Calculated properties

| Crystal | System | Method | Remark | Electron affinity measured from the bulk EC to the mean of the two surface vacuum levels [eV] |
|---|---|---|---|---|
| freestanding ZrO₂ membrane with (111) faces and 2 cation layers, derived from the monoclinic P21/c polymorph | clean surface | HSE06 on r2SCAN+rVV10 geometries | not checked against measurements; the k-mesh can miss a band edge | 2.68 |
| substrate-free Hf₀.₅Zr₀.₅O₂ film 6 cation layers thick, cut parallel to the (110) plane of the tetragonal P42/nmc crystal | indexed on a 3.6 × 3.6 × 5.2 Å cell, Hf and Zr in alternate planes, at +3% biaxial strain, bare, held to its symmetry | r2SCAN+rVV10 | not checked against measurements; keeps its phase only while its symmetry is held; the k-mesh can miss a band edge | 3.23 |
| substrate-free HfO₂ film 6 cation layers thick, cut parallel to the (001) plane of the tetragonal P42/nmc crystal | hkl relative to a 3.6 Å × 3.6 Å × 5.2 Å cell, unpassivated | one-shot HSE06 on r2SCAN+rVV10 orbitals and geometries | not checked against measurements; the k-mesh can miss a band edge | 2.67 |